Simulation summary

Q: What does DFT-PBE give for the (11-20) surface plane of hexagonal MoRu (space group P-6m2, hexagonal) (6.9 Å film) (remark: doubtful: it includes the strain energy of another functional's geometry)?
A: The surface energy is 2.63 J/m2.

Q: What does DFT-PBEsol give for the (110) surface plane of double perovskite Ba2LiOsO6 (5.7 Å film)?
A: The calculated band gap is 0.00 eV.

Q: What does DFT (LDA) give for Al3GaP3As (space group Cm)?
A: The volume is 20.6 Å³/atom.

Task: estimate the PET-OMAD-S (machine-learned potential) result for Li3In (space group I4/mmm).
Answer: volume 17.6 Å³/atom